Simulation summary

With M08-HX, we obtain for Cs3RbRhO4 (Cm) a highest spin magnetic moment among all atomic sites of 1.929 Bohr magnetons. Calculations on KCrTeO6 (No. 149) (under 5 GPa) with GGA-PBEsol yield a highest spin magnetic moment among all atomic sites of 0.974 Bohr magnetons. Calculations on C4H24Cl2N8NiO8Se4 (No. 2) with HSE yield a highest spin magnetic moment among all atomic sites of 1.661 Bohr magnetons. Calculations on distrontium iridium tetroxide (No. 123) (under biaxial strain of -1% in the (100) plane) with GGA-PBEsol yield a highest spin magnetic moment among all atomic sites of 1.321 Bohr magnetons, a strain energy per atom of 10.77 meV per atom and a mean in-plane normal stress in the tension-positive convention of -2.646 GPa. As measured, unstrained Sr2IrO4 (I41/acd) has an ordered moment of 0.3 μB (for Ir). With r2SCAN+SOC, we obtain for Cs3ErV2O8 (P-3m1) a highest spin magnetic moment among all atomic sites of 2.865 Bohr magnetons and a largest absolute orbital contribution to an atom's magnetic moment of 0.965 Bohr magnetons. Calculations on Cs2NaVI6 (No. 164) (shear strain of +4.5% between the [1-100] and [0001] directions) with HSE yield a highest spin magnetic moment among all atomic sites of 1.996 Bohr magnetons. With TM, we obtain for Pd9NiAg2 (No. 123) (under biaxial strain of -2% in the (001) plane) (remark: doubtful: the k-mesh, or the interpolation on it, may be too coarse) a highest spin magnetic moment among all atomic sites of 0.926 Bohr magnetons. With r²SCAN, we obtain for manganese(II) chloride (No. 125) a highest spin magnetic moment among all atomic sites of 4.571 Bohr magnetons. Calculations on cuprous ferrite (No. 194) (parallel magnetic moments) with r²SCAN (remark: doubtful: it relaxed to a cell whose proportions differ from the given one's by over 8%) yield a highest spin magnetic moment among all atomic sites of 4.069 Bohr magnetons. Measurements on CuFeO2 (delafosite, R-3m) find an ordered moment of 4.4 μB (for Fe). With HSE, we obtain for Ba2YFe3O8 (No. 123) (under biaxial strain of -0.75% in the (100) plane) a highest spin magnetic moment among all atomic sites of 4.253 Bohr magnetons. Experiment gives unstrained Ba2YFe3O8 (P4/mmm) an ordered moment of 3.8 μB (for Fe, 10 K, neutron diffraction). With r²SCAN, we obtain for Sr2CoN2O8 (No. 12) (under 2 GPa) a highest spin magnetic moment among all atomic sites of 2.605 Bohr magnetons. With GGA-PBEsol, we obtain for Cs2CaMn2Te4 (No. 12) (at the lattice parameters of Cs2CaCd2Te4) a highest spin magnetic moment among all atomic sites of 4.103 Bohr magnetons. With LDA+U, we obtain for layered perovskite rubidium tetrafluoromanganate(II) a highest spin magnetic moment among all atomic sites of 4.664 Bohr magnetons. With BEEF-vdW, we obtain for BaVO3 (No. 11) (at the lattice parameters of SrVO3) a highest spin magnetic moment among all atomic sites of 0.965 Bohr magnetons. Calculations on GdHgAsO (No. 129) with LDA yield a highest spin magnetic moment among all atomic sites of 6.847 Bohr magnetons. Calculations on SrRuFeO6 (No. 163) with HLE16 yield a highest spin magnetic moment among all atomic sites of 2.866 Bohr magnetons. Calculations on VCdBr4 (No. 12) (two-up, one-down spin sequence) with LDA yield a highest spin magnetic moment among all atomic sites of 2.526 Bohr magnetons and an E − E(FM start) of -4.643 meV per V atom. Calculations on CoFCl (No. 11) (up-up-down-down spin configuration) with rev-vdW-DF2 yield a highest spin magnetic moment among all atomic sites of 2.446 Bohr magnetons and a total energy relative to the calculation initialised with parallel magnetic moments of 107.4 meV per Co atom. Calculations on Cr3Sn (Pm-3n) (on the lattice of Cr3Al) with r²SCAN yield a highest spin magnetic moment among all atomic sites of 0.000 Bohr magnetons, a ν_VRH of 0.328, a vL (polycrystal) of 7.658 km s⁻¹, a polycrystalline transverse sound velocity of 3.873 km s⁻¹ and a θD from elastic constants of 568.0 K. With r2SCAN+SOC, we obtain for PbNi2F6 (P-31m) a highest spin magnetic moment among all atomic sites of 1.753 Bohr magnetons and a largest absolute orbital contribution to an atom's magnetic moment of 0.087 Bohr magnetons. With LDA, we obtain for KNiGaF6 (No. 149) (parallel magnetic moments) a highest spin magnetic moment among all atomic sites of 1.624 Bohr magnetons. Calculations on copper(II) hexafluorosilicate (No. 163) with mBEEF yield a highest spin magnetic moment among all atomic sites of 0.821 Bohr magnetons. With r²SCAN, we obtain for CoSb2MnO6 (No. 15) a highest spin magnetic moment among all atomic sites of 2.990 Bohr magnetons. With PBEsol+U, we obtain for ErTl3 (No. 221) a highest spin magnetic moment among all atomic sites of 2.359 Bohr magnetons.